Computed values

* CaMg$_2$Bi$_2$ in P-3m1: DFT-PBEsol energy of formation -0.6 eV/atom
* rock-salt ZrN in Fm-3m: DFT-PBE (remark: doubtful: it includes the strain energy of another functional's geometry) energy of formation -1.7 eV/atom; vs observed: formation enthalpy = -365.3 kJ/mol (298.15 K)